DFT results

1. reaction RhO(Cp)* → RhO* + (Cp)* on Rh(211): RPBE//rev-vdW-DF2 (remark: a bond is so stretched that an adsorbate may be little more than its pieces; the saddle has no imaginary mode on a rigid slab) forward activation barrier from the adsorbed reactant 0.16 eV
2. decomposition of adsorbed Mo(N(CH3)2)4 to adsorbed Mo(CH3NCH2)(N(CH3)2)3 and adsorbed H on molybdenum (110) precovered with 14.3 silicon atoms per square nanometer, simulation cell of 1.75 nm² in the surface plane: rev-vdW-DF2 (remark: this method missed its lab check on clean surfaces' barriers; includes a transfer of charge that depends on the cell, and is probably overstated) forward activation barrier from the adsorbed reactant 0.63 eV
3. cyclo[CCHCHCHCH]* → CHCHCHCHC* on Ir(211): rev-vdW-DF2 (remark: this method missed its lab check) forward activation barrier from the adsorbed reactant 1.07 eV
4. reaction Ru(acac)3* → Ru(CH3C(O)CHC(CH2)O)(acac)2* + H* on Ru(0001) precovered with 0.6 acac per nm², 1.59 nm² cell, acac: acetylacetonate: r²SCAN+rVV10//rev-vdW-DF2 (remark: the same calculation in rev-vdW-DF2 missed its lab check on clean surfaces' barriers) forward activation barrier from the adsorbed reactant 0.05 eV, transition-state energy relative to that on the clean surface, both referenced to the gas phase 0.10 eV
5. bond scission in C2H5* yielding CH3CH* + H* on hexagonal MoSi2(10-11) terminated by Si atoms: r²SCAN+rVV10//rev-vdW-DF2 (remark: the same calculation in rev-vdW-DF2 missed its lab check) forward activation barrier from the adsorbed reactant 0.84 eV